{"formula": "MoS2", "sg": "R-3m", "xc": "GFN1-xTB (tight binding)", "remark": "doubtful: it relaxed to a cell whose proportions differ from the given one's by over 8%", "density of states within about 0.2 eV of the Fermi energy [states/eV per atom]": 0.590, "⟨v_F⟩ [10⁵ m/s]": 2.697, "G_VRH [GPa]": 11.01, "Hill-averaged Young's modulus [GPa]": 29.97, "second-order elastic constant C11 [GPa]": 67.92, "second-order elastic constant C12 [GPa]": 18.09, "experiment": "MoS2 (phase not stated): Young's modulus 270 GPa (ultrathin 2D layer)"}
{"formula": "trigonal RhC₆N₆H₃", "sg": "P-31m, no. 162", "xc": "DFT (r2SCAN)", "heat of formation [eV atom⁻¹]": 0.22}
{"formula": "γ-PbGe₄O₉", "case": "+3.6% axial strain in the [100] direction", "xc": "hybrid DFT (HSE06)", "calculated direct band gap [eV]": 5.347}
{"formula": "hexagonal TiNi₃Si₂", "sg": "P-6m2, no. 187", "xc": "MACE-MPA-0 (machine-learned potential)", "second-order elastic constant C11 [GPa]": 0.08, "second-order elastic constant C12 [GPa]": 456.8, "second-order elastic constant C13 [GPa]": 52.39, "second-order elastic constant C33 [GPa]": 335.2, "second-order elastic constant C44 [GPa]": -6.86}
{"formula": "Rh3AgCu2Al2", "sg": "Pmmm", "xc": "DFT-PBEsol", "cell volume per atom [Å³ per atom]": 13.2}
{"formula": "Cd2SeTe", "case": "sheet", "xc": "rMS-RPBEl", "density of states within about 0.2 eV of the Fermi energy [states/eV per atom]": 0.210}
{"formula": "AgBC4N4", "sg": "P-43m", "case": "+0.8% uniaxial strain along [001]", "xc": "DFT (r2SCAN)", "conduction-band effective mass [mₑ]": 2.56}
{"formula": "orthorhombic Lu₃Al₇", "sg": "Cmmm, no. 65", "xc": "r2SCAN+SOC", "density of states within about 0.2 eV of the Fermi energy [states/eV per atom]": 0.524}
{"formula": "orthorhombic Fe₅Pt₄Mn", "sg": "Pmmm, no. 47", "xc": "MACE-MPA-0 (machine-learned potential)", "heat of formation [eV atom⁻¹]": -0.16}
{"formula": "tetragonal Ba₂Sc₂O₅", "sg": "P4/mmm, no. 123", "case": "at 20 GPa", "xc": "DFT (r2SCAN)", "bulk elastic modulus [GPa]": 194}
{"formula": "ErFeC2", "sg": "Amm2", "xc": "DFT-PBEsol", "calculated energy gap [eV]": 0.00}
{"formula": "Rh2CoPb", "sg": "I4/mmm", "case": "+1.5% shear strain between [001] and [100]", "xc": "DFT-PBEsol", "density of states within about 0.2 eV of the Fermi energy [states/eV per atom]": 1.104, "⟨v_F⟩ [10⁵ m/s]": 2.516, "spin polarization P close to the Fermi level [%]": -54.75, "maximum atom-resolved spin moment [μB]": 1.757, "E_strain [meV per atom]": 0.923, "τ [GPa]": 1.315}
{"formula": "rhombohedral Na₄CuP₂", "sg": "R-3m, no. 166", "xc": "r2SCAN+rVV10", "remark": "doubtful: it includes the strain energy of another functional's geometry", "heat of formation [eV atom⁻¹]": -0.36}
{"formula": "tetragonal BaMn₂In₂", "sg": "I4/mmm, no. 139", "xc": "HSEsol", "density of states within about 0.2 eV of the Fermi energy [states/eV per atom]": 0.573, "maximum atom-resolved spin moment [μB]": 4.544}
{"formula": "orthorhombic HfSi₃C₄", "sg": "Amm2, no. 38", "case": "Imm2-type order, 42% pairs of dissimilar atoms", "xc": "hybrid DFT (HSE06)", "median optical excitation energy [eV]": 6.921, "energy relative to the ordered Amm2 structure [meV per atom]": -0.005}
{"formula": "SrNiO3", "sg": "P63mc", "case": "-2.25% biaxial strain in the (11-20) plane, other dimensions held", "xc": "TASK", "calculated energy gap [eV]": 1.71}